Computed values

## cesium sodium cadmium oxide CsNaCdO₂ (C2/m)
hybrid DFT (HSE06) results
computed electronic band gap: 2.69 eV

## nickel palladium silicide Ni₂PdSi₂ (P4/mbm)
hybrid DFT (HSE06) results
computed electronic band gap: 0.00 eV

## CsCl-type RhZn
DFT (r2SCAN) results
computed electronic band gap: 0.00 eV

## HfZrPt₂Se₄Te₄ (Cm)
vdW-DF2 results
computed electronic band gap: 0.16 eV

## copper zinc hafnium sulfide Cu₂ZnHfS₄ (I-42m), ε_biax = +1.6% in the (001) plane
hybrid DFT (HSE06) results
computed electronic band gap: 2.31 eV

## scandium lithium oxide ScLiO₂ (P6₃/mmc)
hybrid DFT (HSE06) results
computed electronic band gap: 5.32 eV

## Sr₃BAsO₃ (P6₃/mmc), fixed Ca₃BAsO₃ cell
HSEsol results
computed electronic band gap: 2.96 eV

## intermetallic Sc₂Ru₃Pt (R-3m)
hybrid DFT (HSE06) results
computed electronic band gap: 0.00 eV

## intermetallic NbCu (Pmmn)
hybrid DFT (HSE06) results
computed electronic band gap: 0.00 eV

## silver plumbite (C2/c), ε_biax = -1.2% in the (010) plane
DFT-PBEsol results
computed electronic band gap: 0.98 eV

## strontium lead bromide SrPbBr₄ (C2/m)
r2SCAN+rVV10 results
computed electronic band gap: 3.43 eV

## Ge₄SF₆ (R3)
r2SCAN+rVV10 results
computed electronic band gap: 3.42 eV

## sodium lithium lanthanum phosphide NaLi₂LaP₂ (P-3m1)
evGW@r2SCAN results
computed electronic band gap: 1.48 eV

## In₂Ga₂Al₂Sb₅As (P1)
SCAN0 results
computed electronic band gap: 1.55 eV

## cesium lithium cadmium sulfide CsLiCdS₂ (P3m1)
hybrid DFT (HSE06) results
computed electronic band gap: 2.49 eV

## intermetallic Nb₂VRh (P4/mmm)
AM05 results
computed electronic band gap: 0.00 eV